Simulation summary

Formula & Case & Functional & Remark & Result \\
\hline
free-standing (011) slab of monoclinic (P21/c) ZrO₂ with 8 cation layers & adsorbate density 3 HF/38 Å² on each face & one-shot HSE06 on r2SCAN+rVV10 orbitals and geometries & not checked against measurements & surface energy (mean of both faces, relative to the crystal and free HF at 0 K) -0.87 J/m2; energy relative to the bulk monoclinic (P21/c) phase and free HF at 0 K -257.4 meV per cation; energy change from the bare film (per HF taken up, negative if favorable) -1.859 eV \\
free-standing (100) slab of monoclinic (P21/c) HfO₂ with 6 cation layers & 1 × (O → 2 Cl) per face per cell, cell area 27 Å² & one-shot HSE06 on r2SCAN+rVV10 orbitals and geometries & not checked against measurements & surface energy (mean of both faces, relative to the crystal and free HCl and H2O at 0 K) 1.08 J/m2; energy relative to the bulk monoclinic (P21/c) phase and free HCl and H2O at 0 K 306.4 meV per cation; energy change from the bare film (per O replaced by 2 Cl, taking up HCl and giving off H2O, negative if favorable) -1.262 eV; change in ionisation energy from the bare film (from the bulk band edge, mean of both faces) 0.68 eV \\